{"compound": "reaction SiH₂(SiH₃)-SiH₃ + H2O (Si-Si cleavage, aqueous, Si cluster model)", "system": "2 additional explicit water molecules, pure water, direct pathway without an adduct", "method": "LC-ωPBE-D3(BJ)/SMD//B3LYP-D4", "remark": "this method missed its lab check; the change with temperature is unreliable", "log10(k_Eyring/s⁻¹) per bond at 80 °C in pure water": -12.7, "log10(k_Eyring/s⁻¹) per bond at 160 °C in pure water": -9.5}
{"compound": "Si–O bond-breaking reaction of the SiO₂ model cluster Si(OSiH₃)₃-OH with HO₂⁻ (O–O bond retained) in water", "system": "3 added explicit waters, c(etchant) = 1 mol/L, along the associative path", "method": "PBE0-D3(BJ)/SMD//B3LYP-D4", "remark": "this method missed its lab check", "log10(k_Eyring/s⁻¹) per bond at 25 °C with 1 mol/L etchant": -0.5}
{"compound": "aqueous cleavage of the Sn-O bond of Sn(CH3)2(OH)-OSn(OH)2CH3 (a cluster model of a tin-oxo resist) by H2O2 (keeping its O-O bond)", "system": "explicit solvation by 3 further H2O, 1 mol dm⁻³ etchant, mechanism in which the metal first coordinates the new ligand", "method": "LC-ωPBE-D3(BJ)/SMD//B3LYP-D4", "remark": "this method missed its lab check; the change with temperature is unreliable; rough, as its top isn't a saddle; the metal has fewer neighbors than in many solids, so may react far more easily than its film; the metal may hold too few waters; ωB97M-V's barriers on metals are below measured ones; forms with a further bridge, which can be much lower, were left out", "log10(k_Eyring/s⁻¹) per bond at 80 °C with 1 mol/L etchant": 8.6}
{"compound": "H₂SO₄ attack on a Ti(OH)₃-OTi(OH)₃ cluster representing TiO₂ with Ti–O bond rupture in aqueous medium", "system": "pathway with the new ligand coordinating to the metal first, 3 additional explicit waters, preformed etchant complex at 1 mol/L", "method": "r2SCAN-D4/SMD//B3LYP-D4", "remark": "this method missed its lab check; the change with temperature is unreliable; the metal has fewer neighbors than in many solids, so may react far more easily than its film; the metal may hold too few waters; ωB97M-V's barriers on metals are below measured ones; forms with a further bridge, which can be much lower, were left out", "log10 of the per-bond transition state theory rate in s⁻¹ at 80 °C with 1 M preformed etchant complex": 7.2, "log10 of the per-bond transition state theory rate in s⁻¹ at 160 °C with 1 M preformed etchant complex": 8.0}
{"compound": "reaction in which H₂O₂ oxidises the Ge–Ge bond of the germanium model fragment Ge(OH)F₂-GeH₃ in an aqueous medium", "system": "stepwise oxidative pathway, 1 M etchant, 3 added explicit waters", "method": "LC-ωPBE-D3(BJ)/SMD//B3LYP-D4", "remark": "this method missed its lab check; the change with temperature is unreliable; B3LYP-D4 and ωB97M-V disagree, so the saddle may be misplaced; a lower path may exist; ωB97M-V's barriers for Ge and SiGe are far above those from measured etch rates", "log10(k_Eyring/s⁻¹) per bond at 80 °C with 1 mol/L etchant": -9.9}
{"compound": "wet chemical oxidation of the Ge-Si bond in SiGe (cluster model GeH(SiH₃)F-SiH₃) by HO₂⁻ in water", "system": "stepwise oxidative pathway, 1 M etchant, 3 added explicit waters", "method": "r2SCAN-D4/SMD//B3LYP-D4", "remark": "this method missed its lab check; the change with temperature is unreliable; ωB97M-V's barriers for Ge and SiGe are far above those from measured etch rates", "log10(k_Eyring/s⁻¹) per bond at 80 °C with 1 mol/L etchant": 8.2}
{"compound": "aqueous-phase reaction in which HO₂⁻ oxidizes the Ge-Ge bond of the germanium model cluster Ge(GeH₃)(OH)F-GeH₃", "system": "stepwise oxidative pathway, 1 M etchant, 3 added explicit waters", "method": "PBE0-D3(BJ)/SMD//B3LYP-D4", "remark": "this method missed its lab check; the change with temperature is unreliable; ωB97M-V's barriers for Ge and SiGe are far above those from measured etch rates", "log10(k_Eyring/s⁻¹) per bond at 80 °C with 1 mol/L etchant": 4.5}
{"compound": "Si–N bond cleavage in Si(NH₂)(OH)₂-N(SiH₃)₂ (a silicon nitride cluster model) by HF₂⁻ with NH₄⁺ in aqueous solution", "system": "3 extra explicit H2O, [preassociated etchant] = 1 M, associative mechanism", "method": "PBE0-D3(BJ)/SMD//B3LYP-D4", "remark": "this method missed its lab check; the change with temperature is unreliable; probably overstates the barrier, as another protonated group would leave first; ωB97M-V's Si-N barriers are far below those from measured etch rates", "log10 of the per-bond transition state theory rate in s⁻¹ at 80 °C with 1 M preformed etchant complex": 6.7}
{"compound": "the aqueous cleavage of the Si-O bond of SiF3-OSiH3 (a cluster model of SiO2) by HF2⁻", "system": "3 further explicit waters, etchant at 1 mol/L, associative path", "method": "PBE0-D3(BJ)/SMD//B3LYP-D4", "remark": "this method missed its lab check; the change with temperature is unreliable", "log10(k_Eyring/s⁻¹) per bond at 80 °C with 1 mol/L etchant": 7.7}
{"compound": "Si–Ge bond oxidation in Si(GeH₃)(OH)₂-GeH₃ (SiGe cluster model) by aqueous H₂O₂", "system": "stepwise oxidative pathway, 1 M etchant, 6 added explicit waters", "method": "r2SCAN-D4/SMD//B3LYP-D4", "remark": "this method missed its lab check; the change with temperature is unreliable; ωB97M-V's barriers for Ge and SiGe are far above those from measured etch rates", "log10(k_Eyring/s⁻¹) per bond at 80 °C with 1 mol/L etchant": 3.0}
{"compound": "H₃PO₄ attack on a GaCl₂(H₂O)-NH₂ cluster representing GaN with Ga–N bond rupture in aqueous medium", "system": "explicit solvation by 3 further H2O, 1 mol dm⁻³ etchant, mechanism in which the metal first coordinates the new ligand", "method": "LC-ωPBE-D3(BJ)/SMD//B3LYP-D4", "remark": "this method missed its lab check; the change with temperature is unreliable; the metal has fewer neighbors than in many solids, so may react far more easily than its film; the metal may hold too few waters; ωB97M-V's barriers on metals are below measured ones", "log10(k_Eyring/s⁻¹) per bond at 80 °C with 1 mol/L etchant": 5.1, "log10(k_Eyring/s⁻¹) per bond at 160 °C with 1 mol/L etchant": 4.7}
{"compound": "aqueous-phase Si–N bond scission by F⁻/NH₄⁺ in the SiN_x model cluster SiF₃-N(SiH₃)₂", "system": "3 extra explicit H2O, [preassociated etchant] = 1 M, associative mechanism", "method": "LC-ωPBE-D3(BJ)/SMD//B3LYP-D4", "remark": "this method missed its lab check; the change with temperature is unreliable; ωB97M-V's Si-N barriers are far below those from measured etch rates", "log10 of the per-bond transition state theory rate in s⁻¹ at 80 °C with 1 M preformed etchant complex": 7.1}
{"compound": "the aqueous cleavage of the In-N bond of In(OH)2(H2O)-NH2 (a cluster model of InN) by HCl", "system": "3 further explicit waters, etchant at 1 mol/L, its parts already together, a path on which the metal first binds the new group", "method": "LC-ωPBE-D3(BJ)/SMD//B3LYP-D4", "remark": "this method missed its lab check; the change with temperature is unreliable; the metal has fewer neighbors than in many solids, so may react far more easily than its film; the metal may hold too few waters; ωB97M-V's barriers on metals are below measured ones", "log10 of the per-bond transition state theory rate in s⁻¹ at 80 °C with 1 M preformed etchant complex": 5.2}
{"compound": "the aqueous cleavage of the Si-O bond of SiF3-OSi(OH)3 (a cluster model of SiO2) by OH⁻", "system": "no further explicit waters, etchant at 1 mol/L, associative path", "method": "r2SCAN-D4/SMD//B3LYP-D4", "remark": "this method missed its lab check; the change with temperature is unreliable; with so few waters the barrier may be far off", "log10(k_Eyring/s⁻¹) per bond at 80 °C with 1 mol/L etchant": 0.7}
{"compound": "the aqueous cleavage of the Hf-N bond of Hf(OH)3-NHHf(OH)3 (a cluster model of the oxidised surface of a nitride of Hf) by HF with H3O⁺", "system": "3 further explicit waters, etchant at 1 mol/L, its parts already together, a path on which the metal first binds the new group", "method": "LC-ωPBE-D3(BJ)/SMD//B3LYP-D4", "remark": "this method missed its lab check; the metal has fewer neighbors than in many solids, so may react far more easily than its film; the metal may hold too few waters; ωB97M-V's barriers on metals are below measured ones; forms with a further bridge, which can be much lower, were left out", "log10 of the per-bond transition state theory rate in s⁻¹ at 25 °C with 1 M preformed etchant complex": 1.6}
{"compound": "the aqueous cleavage of the Si-O bond of SiF3-OPO(OH)2 (a cluster model of phosphosilicate glass) by H3PO4", "system": "3 further explicit waters, etchant at 1 mol/L, associative path", "method": "LC-ωPBE-D3(BJ)/SMD//B3LYP-D4", "remark": "this method missed its lab check; the change with temperature is unreliable", "log10(k_Eyring/s⁻¹) per bond at 80 °C with 1 mol/L etchant": 5.6, "log10(k_Eyring/s⁻¹) per bond at 160 °C with 1 mol/L etchant": 6.9}